a-HfO₂ (6.7 OH/nm²), surface Hf atom (bonded to 6 O, and to N of the adsorbate; 3.3 Å below the adsorbate-free surface's top heavy atom) beside intact adsorbed 1,2,4-triazole, adsorption density 0.84 nm⁻² by r²SCAN ΔSCF on r²SCAN+rVV10 geometries (remark: its lab check passed, but had no case like this; one small patch, and a learned potential made the glass; its calibration, in a metal, may not carry over; less sure for a transition metal in a compound) -> Hf 4f7/2 XPS binding energy referred to the vacuum level of the surface before adsorption and calibrated to a single measured peak 20.82 eV